First-principles data

TaNbN₂ (100) surface (Imm2), 8.9 Å film / PBE / work function: 4.25 eV
GaS (gallium(II) sulfide), atomically thin sheet / HSE06@PBE / ionization potential: 6.80 eV
CdAgAsO₄ (Cmcm) / PBEsol / highest zone-centre vibration of the computed cell: 807.6 cm⁻¹
Si₈Ge₇S (R3m), far pair / PBE / computed gap between filled and empty levels: 0.000 eV
RuNiSi₄ (100) surface (C2/m), 12.5 Å film / PBE / density of states within about 0.2 eV of the Fermi level: 0.371 states/eV per atom
CsRbGa₂S₄ (C2) / PBE / shear modulus (Hill average): 6.18 GPa / Young's modulus (Hill average): 16.14 GPa
AlSb (aluminum antimonide), (110) surface plane, 8.7 Å film / HSE06@PBE / computed smallest direct gap: 1.897 eV [measured: bulk AlSb (F-43m): smallest direct gap = 2.22 eV (300 K)]
Na₄Ag₂SbAs (Amm2) / PBE (remark: doubtful) / mean electronic relative permittivity: 12.27 / long-wavelength refractive index (mean over directions): 3.502
GaAl4As5 (Imm2) / HSE06@PBE / computed smallest direct gap: 2.126 eV
Co₂SbAsS₂ (P2₁) / PET-OMat-S+D3(BJ) (machine-learned potential) / transverse speed of sound in a polycrystal: 3.579 km/s / elastic Debye temperature: 478.7 K
Fe₂Ni (I4/mmm), Cr substituting for Fe (Cr_Fe), under -2% of biaxial strain in the (001) plane, 25% Cr / WC (remark: doubtful) / density of states within about 0.4 eV of the Fermi level: 0.991 states/eV per atom / spin polarisation near the Fermi level: -37.68 % / net spin moment of the cell: 5.369 μB / largest spin moment on one atom: 2.279 μB
MoCrC₂ (P-3m1), neutral missing Mo atom (v_Mo), 36-atom cell / r2SCAN / density of states within about 0.4 eV of the Fermi level: 0.515 states/eV per atom
Fe₃Ge (111) surface (Pm-3m), 10.5 Å film / r2SCAN / net magnetic moment: 1.94 μB per atom
In₆Ga₆TeS₂Se₉ (P31m) / r2SCAN+D3(BJ) / computed widest gap near the Fermi level: 0.968 eV / computed gap between filled and empty levels: 0.968 eV
Na₃CaYSe₄ (P-43m), Ti substituting for Y (Ti_Y), 1 in 4 / r2SCAN / net spin moment of the cell: 1.002 μB / largest spin moment on one atom: 0.945 μB
HfTiSi₄ (110) surface (F222), 6.3 Å film / PBEsol / computed band gap: 0.00 eV
ZrTi₂N₃ (10-10) surface (P-3m1), 10.6 Å film / PBE / density of states within about 0.2 eV of the Fermi level: 0.472 states/eV per atom
TiRuNiGa (P4mm) / PBE / density of states within about 0.2 eV of the Fermi level: 0.389 states/eV per atom
Ti₃NbN₄ (I4/mmm) / PET-OMat-S (machine-learned potential) / bulk modulus: 276 GPa
SnSi₄Ge₁₁ (Pm) / GFN1-xTB (tight binding) / volume: 24.1 Å³ per atom
TaNb₂N₃ (010) surface (Amm2), 7.3 Å film / PBEsol / surface energy: 3.29 J/m²
LiTi₃S₆ (P-3m1) / LDA / density of states within about 0.4 eV of the Fermi level: 0.358 states/eV per atom
Fe2CoNi (P4/mmm), (110) surface, 6.1 Å film / PBEsol (remark: doubtful: the cell's symmetry or starting geometry may have kept it from a lower structure) / mean distance to the nearest neighbour: 2.376 Å / distance between the film's outermost nuclei: 4.137 Å / shortest distance between two atoms: 2.321 Å
Cd₄Hg₂SeSTe₄ (C2) / rSCAN / hole mass (harmonic mean over directions): 0.135 m_e